{"compound": "orthorhombic Ir3Pt5P3", "space_group": "#47", "method": "r2SCAN", "atomic volume [Å³/atom]": 14.9}
{"compound": "CrTaO4", "space_group": "Cmmm", "method": "r2SCAN+U", "atomic volume [Å³/atom]": 10.9}